Calculated properties

formula & symmetry & system & measured & method & remark & result \\
\hline
zeta-Cu$_{10}$Sn$_{3}$ & P6$_{3}$/m & substitutional Ni on the Cu site (site 2 of 4), sublattice concentration 1/20 & - & r2SCAN & doubtful & substitution energy E$_{sub}$ -0.05 eV \\
ScB$_{4}$ (100) surface & P4/mbm & film thickness 13.8 Å & - & v2-sregTM & - & D(E) averaged from about 0.2 eV below to about 0.2 eV above E$_{F}$ 0.189 states/eV per atom \\
Mg$_{4}$NiO$_{5}$ (100) surface & C2/m & film thickness 12.8 Å & - & r2SCAN & - & magnetic moment per atom 0.20 μB/atom \\
Sr$_{2}$MoWO$_{8}$ & I$\bar{4}$m2 & - & - & rSCAN & doubtful: it includes the strain energy of another functional's geometry & alloy formation enthalpy from the I41/amd parent compounds SrWO$_{4}$ and SrMoO$_{4}$ 0.055 meV per atom \\
Co2Ni2Cu3 & R3m & Fe substituting for Ni (site 1 of 2), 25% Fe & - & r²SCAN+rVV10 & - & D(E) averaged from about 0.4 eV below to about 0.4 eV above E$_{F}$ 0.681 states/eV per atom; near-E$_{F}$ spin polarization -57.94 %; net spin magnetic moment per cell 11.88 μB; maximum site-projected spin moment 2.869 μB \\
Ga3AlAs2Sb2 & C2 & neutral Ga vacancy (site 2 of 2), 32-atom cell, from the pure elements & - & r²SCAN+D4+SOC & doubtful: it includes the strain energy of another functional's geometry & E$_{form}$ 2.95 eV \\
Ga$_{8}$P$_{3}$As$_{3}$Sb$_{2}$ & Amm2 & - & - & HSE06 & - & computed widest DOS gap near the Fermi level E$_{F}$ 1.064 eV; computed energy of the lowest unoccupied state relative to the highest occupied state 1.064 eV \\
CuSbSe & Pmn21 & (100) surface, 9.6 Å film & - & vdW-DF-cx & doubtful: it includes the strain energy of another functional's geometry & surface energy 0.75 J m-2 \\
Sc$_{2}$V$_{2}$GeSi & P4mm & substitutional Sb on the Ge site, sublattice concentration 1/4 & - & r2SCAN & - & D(E) averaged from about 0.4 eV below to about 0.4 eV above E$_{F}$ 0.617 states/eV per atom; near-E$_{F}$ spin polarization 3.67 %; net spin magnetic moment per cell 4.935 μB; maximum site-projected spin moment 0.285 μB \\
La$_{4}$InCl$_{5}$ & C2/m & neutral La vacancy (next to 4 Cl and 2 In), pure-element reservoirs, 30-atom supercell & - & HSE06 & doubtful: it includes the strain energy of another functional's geometry & E$_{form}$ 0.97 eV \\
Cr$_{2}$Rh$_{3}$Zn (110) surface & P4/mmm & film thickness 8.5 Å & - & PBEsol & - & work function φ 4.71 eV \\
strontium zinc oxide & R$\bar{3}$m & - & - & HSE06 & - & lattice parameter a 3.827 Å; lattice parameter c 18.01 Å; theoretical density 4.033 g/cc; average nearest-neighbor distance ⟨d$_{NN}$⟩ 1.950 Å; smallest interatomic separation 1.753 Å \\
CaSc$_{4}$NiO$_{8}$ & R3m & substitutional Cl on the O site (next to 1 Ni and 3 Sc), sublattice concentration 1/16 & - & PBEsol & - & net spin magnetic moment per cell 3 μB; maximum site-projected spin moment 1.520 μB \\
Y$_{2}$PdGe (010) surface & Amm2 & film thickness 5.8 Å & - & HSE06 & - & D(E) averaged from about 0.2 eV below to about 0.2 eV above E$_{F}$ 0.730 states/eV per atom \\
pyrite-type PbO2 & Pa-3 & - & PbO2 (β, P42/mnm): optical gap 1.7 eV & HSE12s & - & computed band-gap energy 0.00 eV \\
ScRh$_{6}$As$_{4}$ & P$\bar{6}$m2 & neutral Rh vacancy (11-fold site), 33-atom simulation cell & - & HISS & - & D(E) averaged from about 0.4 eV below to about 0.4 eV above E$_{F}$ 0.367 states/eV per atom \\
Hf$_{2}$NbSnS$_{8}$ & P2/m & two-dimensional (2D) nanosheet, number of layers: 1 & - & r²SCAN+D3(BJ)-ATM+SOC & - & work function φ 5.57 eV \\
ZnCdSn$_{2}$As$_{3}$Sb & P1 & - & - & r2SCAN & - & alloy formation enthalpy from the C2 parent compounds Cd$_{2}$Sn$_{2}$As$_{3}$Sb and Zn$_{2}$Sn$_{2}$As$_{3}$Sb 5.821 meV per atom \\
BaCu4P2 & R-3m & Cd substituting for Cu (6-fold site), 1 in 16 & - & PBEsol & - & D(E) averaged from about 0.4 eV below to about 0.4 eV above E$_{F}$ 0.258 states/eV per atom \\
Ta$_{4}$AlSi & I422 & - & - & HSE12s & - & D(E) averaged from about 0.2 eV below to about 0.2 eV above E$_{F}$ 0.480 states/eV per atom \\
ScAlN$_{2}$ (11$\bar{2}$0) surface & P3m1 & film thickness 5.0 Å & - & mBEEF & - & computed lowest direct band-gap energy E$_{dir}$ 2.141 eV \\
LaCu$_{3}$Ga$_{4}$ & P4/mmm & neutral antisite Cu on the Ga sublattice, 32-atom simulation cell & - & r²SCAN-L & - & D(E) averaged from about 0.4 eV below to about 0.4 eV above E$_{F}$ 0.448 states/eV per atom \\
La6Ir2CoAu & R3 & Li substituting for Au, 1 in 4 & - & r²SCAN+SOC & - & substitution energy E$_{sub}$ 1.82 eV \\
SrPb$_{2}$F$_{6}$ & Immm & - & - & HLE16 & doubtful & harmonic mean of the directional hole effective masses 4.582 m_e \\